Computed values

transition-state theory on r²SCAN+rVV10 predicts that the reaction HfCp(NMe2)3 → C11H22HfN3* + H* (by C-H scission; HfCp(NMe2)3 = (cyclopentadienyl)tris(dimethylamido)hafnium) at a full inhibitor layer of 1-octanethiol (bound by OctSH → C8H17S* + ½ H2; 6.1 per nm²), less one molecule per cell, on Cu (111), bare (1.48 nm² cell, gas at 10 Pa) (remark: not checked against measurements; a lower path may exist; a surface atom is drawn up, over an unknown barrier; from a constrained structure, not a true saddle; with estimated vibrations) has a Arrhenius activation energy of the reaction from the adsorbed state (250 °C) of 5.79 eV, a log10 of the prefactor of the reaction from the adsorbed state in s⁻¹ (250 °C) of 12.7, a log10 of the rate constant of the reaction from the adsorbed state in s⁻¹ (250 °C) of -43.1 and a log10 of the reaction probability per collision (250 °C) of -57.8.